Simulation summary

When initially clean Ge(100)-p(2×2) with buckled dimers after adsorption of 9.4 Cl atoms per nm² (lateral cell area of 1.28 nm²) is calculated with r2SCAN+rVV10 (remark: a rebuilt layer, which a real surface needn't reach; from a provisional projection), the initial mean ICOHP of intact Ge–Ge backbonds, surface Ge later bonded to 1 added Cl is -4.99 eV and the mean ICOHP of the intact Ge–Ge back bonds after modification, for surface Ge bonded to 1 added Cl is -4.96 eV.